DFT results

compound & symmetry & functional & result \\
\hline
CeCr2B6 & Immm & DFT (r2SCAN) & nearest neighbours (B–B) 1.75 Å; nearest neighbours (Cr–B) 2.11 Å; nearest neighbours (Ce–B) 2.79 Å \\
NaGaTeO5 & C2/c & DFT (r2SCAN) & nearest neighbours (Ga–O) 1.83 Å; nearest neighbours (Te–O) 1.91 Å; nearest neighbours (Na–O) 2.33 Å \\
Rh5PdZn6 & Cmmm, No. 65 & DFT (r2SCAN) & nearest neighbours (Rh–Zn) 2.57 Å; nearest neighbours (Pd–Zn) 2.60 Å \\
Pd5CuP & P4/mmm, No. 123 & DFT (r2SCAN) & nearest neighbours (Pd–P) 2.40 Å; nearest neighbours (Pd–Cu) 2.75 Å \\
Zr4TiNi & P4/mcc, No. 124 & DFT (r2SCAN) & nearest neighbours (Zr–Ni) 2.71 Å; nearest neighbours (Ti–Ti) 2.80 Å \\
Sr2Ni4Sn3Sb & P-4m2, No. 115 & DFT (r2SCAN) & nearest neighbours (Ni–Sn) 2.56 Å; nearest neighbours (Ni–Sb) 2.59 Å; nearest neighbours (Sr–Ni) 3.36 Å \\
RhPd2Al4 & Cmmm, No. 65 & DFT (r2SCAN) & nearest neighbours (Pd–Al) 2.58 Å; nearest neighbours (Rh–Al) 2.59 Å \\
LaNi4CuGa2 & R-3m, No. 166 & DFT (r2SCAN) & nearest neighbours (Ni–Cu) 2.33 Å; nearest neighbours (Ni–Ga) 2.40 Å; nearest neighbours (La–Ni) 2.99 Å \\
Ag2NbV2S6 & P-1 & DFT (r2SCAN) & nearest neighbours (V–S) 2.36 Å; nearest neighbours (Ag–S) 2.42 Å; nearest neighbours (Nb–S) 2.44 Å \\
C14H6CuN7 & C2221, No. 20 & r²SCAN+rVV10 & nearest neighbours (C–H) 1.09 Å; nearest neighbours (C–N) 1.15 Å; nearest neighbours (C–C) 1.39 Å; nearest neighbours (Cu–N) 1.91 Å \\
Na2ZrGeTe4 & P2/m & r²SCAN+rVV10 & nearest neighbours (Zr–Te) 2.90 Å; nearest neighbours (Ge–Te) 2.94 Å; nearest neighbours (Na–Te) 3.17 Å \\
SrPd4In8 & I4/mmm, No. 139 & DFT (r2SCAN) & nearest neighbours (Pd–In) 2.83 Å; nearest neighbours (Sr–In) 3.30 Å \\
Rb3ZnBr6 & Cmc21, No. 36 & r²SCAN+rVV10 & nearest neighbours (Zn–Br) 2.39 Å; nearest neighbours (Br–Br) 3.03 Å; nearest neighbours (Rb–Br) 3.26 Å \\
Y3Ir2Al3 & Pnma, No. 62 & DFT (r2SCAN) & nearest neighbours (Ir–Al) 2.47 Å; nearest neighbours (Y–Ir) 2.90 Å; nearest neighbours (Y–Al) 2.99 Å \\
Cs6Au5Br & C2/m, No. 12 & DFT (r2SCAN) & nearest neighbours (Cs–Br) 3.63 Å; nearest neighbours (Cs–Au) 3.64 Å \\
NaCr(SO4)2 & C2/m, No. 12 & r²SCAN+U & nearest neighbours (S–O) 1.44 Å; nearest neighbours (Cr–O) 1.95 Å; nearest neighbours (Na–O) 2.39 Å \\
ThRhAl & P-62m, No. 189 & DFT (r2SCAN) & nearest neighbours (Rh–Al) 2.64 Å; nearest neighbours (Th–Rh) 2.99 Å \\
La3Rh2PdSn3 & P-62m & DFT (r2SCAN) & nearest neighbours (Pd–Sn) 2.83 Å; nearest neighbours (Rh–Sn) 2.90 Å; nearest neighbours (La–Rh) 3.10 Å \\
ZrPdGe & Pnma & DFT (r2SCAN) & nearest neighbours (Pd–Ge) 2.54 Å; nearest neighbours (Zr–Ge) 2.78 Å \\
Ca2CrNbO6 & I4/m & r²SCAN+U & nearest neighbours (Cr–O) 1.96 Å; nearest neighbours (Nb–O) 1.97 Å; nearest neighbours (Ca–O) 2.44 Å \\
Ca2GeS3 & Immm, No. 71 & DFT (r2SCAN) & nearest neighbours (Ge–S) 2.78 Å; nearest neighbours (Ca–S) 2.81 Å \\
SrSnBi & Cm & r²SCAN+rVV10 & nearest neighbours (Sn–Sn) 2.91 Å; nearest neighbours (Bi–Bi) 3.23 Å; nearest neighbours (Sr–Sn) 3.37 Å \\
Y8RuZn2 & C2/m, No. 12 & DFT (r2SCAN) & nearest neighbours (Y–Zn) 2.83 Å; nearest neighbours (Y–Ru) 2.85 Å \\
Sr4Zn3Si5 & P-6m2 & DFT (r2SCAN) & nearest neighbours (Si–Si) 2.44 Å; nearest neighbours (Zn–Si) 2.44 Å; nearest neighbours (Sr–Zn) 3.32 Å; nearest neighbours (Sr–Si) 3.33 Å \\